{"compound": "Cu2CdSnTe4", "space_group": "I-42m", "system": "+0.8% uniaxial strain along [001]", "method": "MACE-MPA-0 (machine-learned potential)", "minimum optical phonon frequency ω_min at the Γ point (imaginary modes negative) [cm^-1]": 44.50}
{"compound": "Cu₃Sn₄", "space_group": "C2/m, #12", "system": "keeping the Au₃Sn₄ lattice", "method": "DFT-r2SCAN", "density of states within about 0.2 eV of the Fermi energy [states/eV per atom]": 0.466}
{"compound": "YNiRh", "space_group": "P6̄m2, #187", "system": "keeping the YNiCu lattice", "method": "DFT (LDA)", "net spin moment [μB/atom]": 0.00}
{"compound": "alpha-PbBiVO₅", "system": "[001] axis strained uniaxially by -1.5%", "method": "DFT-PBEsol", "theoretical lowest direct band-gap energy E_dir [eV]": 2.751}